DFT results

With r²SCAN, we obtain for NiRh4ZnAl2 in P4/mmm a field gradient Vzz (Ni) of 1.22 ×10²¹ V/m², a field gradient's asymmetry (Ni) of 0.00, a quadrupole coupling size (Ni) of 4.77 MHz, a highest NQR line (Ni) of 2.38 MHz, a field gradient Vzz (Rh) of 1.20 ×10²¹ V/m² and a field gradient's asymmetry (Rh) of 0.36.
With r2SCAN+rVV10, we obtain for Rb₄AgAuSb₂ in C2/m a field gradient Vzz (Sb) of -11.9 ×10²¹ V/m², a field gradient's asymmetry (Sb) of 0.71, a quadrupole coupling size (Sb) of 157 MHz and a highest NQR line (Sb) of 43.5 MHz.
With r²SCAN, we obtain for AgIn₃Sn in Fmmm a field gradient Vzz (Ag) of -2.59 ×10²¹ V/m² and a field gradient's asymmetry (Ag) of 0.62.
With r²SCAN, we obtain for CsBr₂F₁₁ in I4/mcm a field gradient Vzz (Cs) of -1.58 ×10²¹ V/m², a field gradient's asymmetry (Cs) of 0.04, a quadrupole coupling size (Cs) of 0.131 MHz, a highest NQR line (Cs) of 0.028 MHz, a field gradient Vzz (Br) of -11.5 ×10²¹ V/m² and a field gradient's asymmetry (Br) of 0.00.
Calculations on YAu3Zn3 in R-3 with r²SCAN yield a field gradient Vzz (Y) of 3.67 ×10²¹ V/m², a field gradient's asymmetry (Y) of 0.00, a field gradient Vzz (Zn) of 5.53 ×10²¹ V/m², a field gradient's asymmetry (Zn) of 0.23, a quadrupole coupling size (Zn) of 16.3 MHz and a highest NQR line (Zn) of 4.84 MHz.
Calculations on Cu4AgBi in F-43m with r²SCAN yield a field gradient Vzz (Cu) of -5.29 ×10²¹ V/m², a field gradient's asymmetry (Cu) of 0.00, a quadrupole coupling size (Cu) of 28.1 MHz, a highest NQR line (Cu) of 14.1 MHz, a field gradient Vzz (Ag) of 0.00 ×10²¹ V/m² and a field gradient Vzz (Bi) of 0.00 ×10²¹ V/m².
With r²SCAN, we obtain for Sr₆RhGa in Amm2 a field gradient Vzz (Rh) of 7.07 ×10²¹ V/m², a field gradient's asymmetry (Rh) of 0.21, a field gradient Vzz (Ga) of 7.43 ×10²¹ V/m², a field gradient's asymmetry (Ga) of 0.82, a quadrupole coupling size (Ga) of 30.7 MHz and a highest NQR line (Ga) of 17.0 MHz.
Calculations on Ag₇SiF₁₂ in R3̄ with r²SCAN yield a field gradient Vzz (Si) of -0.20 ×10²¹ V/m² and a field gradient's asymmetry (Si) of 0.00.